- Te3SeO12 (P-1): PBE energy of mixing from TeO3 and SeO3 in the Pnma structure 13.81 meV/atom